Computed values

| Compound | Space group | Functional | Density [g/cm³] | Energy above competing phases [meV/atom] | Cohesive energy [eV/atom] | States at Fermi level [per eV per atom] |
|---|---|---|---|---|---|---|
| tetragonal Sr₂CrMoO₆ | I4/m | r²SCAN | 5.83 | -13 | 5.75 | 0.21 |